First-principles data

Ta4ZnGaC2 in P-6m2
functional: DFT-r2SCAN
unit-cell edge length a: 3.111 Å
length of lattice vector c: 13.57 Å
theoretical density: 12.89 g/cc
mean distance to the closest neighbouring atom: 2.330 Å
closest atom–atom distance: 2.159 Å

ordered WSe0.5Te1.5 in P2_1/m
functional: r2SCAN+rVV10
unit-cell edge length a: 6.029 Å
unit-cell edge length b: 3.483 Å
length of lattice vector c: 14.11 Å
theoretical density: 9.300 g/cc
mean distance to the closest neighbouring atom: 2.633 Å
∠(a, c) of the conventional cell: 90.77 deg